{"compound": "intermetallic Pt2Pd9Cu", "space_group": "#123", "system": "neutral N interstitial, 48-atom cell", "method": "v2-sregTM", "DOS within ~0.4 eV of EF [states/eV per atom]": 1.405}
{"compound": "intermetallic PtAu2Zn", "space_group": "#123", "system": "neutral vacancy on the Au sublattice, 32-atom cell", "method": "r2SCAN+SOC", "DOS within ~0.4 eV of EF [states/eV per atom]": 0.214}
{"compound": "HfPt4S4Se6", "space_group": "#12", "system": "neutral vacancy on the Se sublattice (site 3 of 3), 30-atom cell", "method": "rVV10", "DOS within ~0.4 eV of EF [states/eV per atom]": 0.257}
{"compound": "intermetallic AgAl4", "space_group": "#139", "method": "DFT-HSE06", "remark": "doubtful", "DOS within ~0.4 eV of EF [states/eV per atom]": 0.310}
{"compound": "intermetallic RhCoAl2", "space_group": "#123", "method": "DFT-r2SCAN", "remark": "doubtful", "DOS within ~0.4 eV of EF [states/eV per atom]": 0.259, "degree of spin polarisation around EF [%]": 29.50, "largest local magnetic moment (spin contribution) [Bohr magnetons]": 0.854}
{"compound": "ordered Mg0.5Cd0.5CuO2", "space_group": "#65", "method": "DFT (LDA)", "DOS within ~0.4 eV of EF [states/eV per atom]": 0.384}
{"compound": "Pb6Se5", "space_group": "C2/m", "method": "DFT-r2SCAN", "DOS within ~0.4 eV of EF [states/eV per atom]": 0.167}
{"compound": "Mn2Ni", "space_group": "Pnma", "method": "DFT-r2SCAN", "DOS within ~0.4 eV of EF [states/eV per atom]": 1.043, "degree of spin polarisation around EF [%]": 9.64, "largest local magnetic moment (spin contribution) [Bohr magnetons]": 3.194}
{"compound": "ordered Ba0.5Sr1.5Zn", "space_group": "#99", "system": "La dopant on a Sr site (13-fold site), 1 in 12", "method": "DFT-HSE06", "DOS within ~0.4 eV of EF [states/eV per atom]": 0.773}
{"compound": "intermetallic Hf3Zr3VBi2", "space_group": "#157", "system": "neutral vacancy on the Zr sublattice, 27-atom cell", "method": "DFT-HSE06", "remark": "doubtful: the average over energy may be far from the value at the Fermi level itself, and can even change the other way", "DOS within ~0.4 eV of EF [states/eV per atom]": 0.548}
{"compound": "intermetallic Cr3Al", "space_group": "#223", "system": "In dopant on an Al site, 12.5% In", "method": "r2SCAN-L", "DOS within ~0.4 eV of EF [states/eV per atom]": 0.714}
{"compound": "barium tin zinc antimonide BaSnZnSb2", "space_group": "#9", "system": "neutral Sn on the Zn site, 30-atom cell", "method": "EV93", "DOS within ~0.4 eV of EF [states/eV per atom]": 0.238}